vacancy-containing ZrO₂, antipolar o-phase (Pbca), 3.12% of O lattice sites unoccupied without compensation, stress-free, Zr32O62 cell | HSE06 on r2SCAN+rVV10 geometries (remark: not checked against measurements) | energy relative to the polar Pca21 phase -10.1 meV per formula unit
cation-anion co-doped m-Hf₀.₅Zr₀.₅O₂ (P21/c), Nb on 6.25% of cation sites, N on 3.12% of anion sites, stress-free, one quasi-random Hf15Zr15Nb2O62N2 cell | r2SCAN+rVV10 (remark: not checked against measurements) | energy relative to the polar Pca21 phase -45.2 meV per formula unit
non-polar orthorhombic (Pbcn) HfO2 with Fe on 6.25% of the cation sites and compensating vacancies on 1.56% of the O sites, stress-free, one quasi-random Hf30Fe2O63 cell | DFT (LDA) (remark: not checked against measurements) | energy relative to the polar Pca21 phase 117.5 meV per formula unit
antipolar orthorhombic (Pbca) HfO2 with Zr on 25% of the cation sites, with the dopants filling adjacent cation planes in turn, normal to the polar phase's a axis, stress-free, Hf24Zr8O64 cell | HSE06 on r2SCAN+rVV10 geometries (remark: not checked against measurements) | energy relative to the polar Pca21 phase -11.9 meV per formula unit
HfO₂, tetragonal, S.G. P42/nmc, 12.5% of cation sites occupied by Te, stress-free, one quasi-random Hf28Te4O64 cell | r2SCAN+rVV10 (remark: this method missed its lab check; the tetragonal cell is distorted, and is tetragonal only on average) | energy relative to the polar Pca21 phase 75.1 meV per formula unit
aluminum-doped Hf₀.₅Zr₀.₅O₂, antipolar orthorhombic phase (Pbca), 18.8% of cation sites doped, 4.69% of oxygen sites vacant as compensation, stress-free, one quasi-random Hf13Zr13Al6O61 cell | r2SCAN+rVV10 (remark: not checked against measurements) | energy relative to the polar Pca21 phase -1.6 meV per formula unit
Lu+Nb co-substituted HfO₂ with the tetragonal P42/nmc structure (cation-site fractions: 12.5% Lu, 12.5% Nb), stress-free, one quasi-random Hf24Lu4Nb4O64 cell | DFT-PBEsol (remark: the same calculation in r2SCAN+rVV10 missed its lab check) | energy relative to the polar Pca21 phase 26.5 meV per formula unit
In-doped monoclinic HfO₂ (P21/c) with In on 6.25% of cation sites and charge-compensating vacancies on 1.56% of O sites, stress-free, one quasi-random Hf30In2O63 cell | r2SCAN+rVV10 (remark: not checked against measurements) | energy relative to the polar Pca21 phase -42.6 meV per formula unit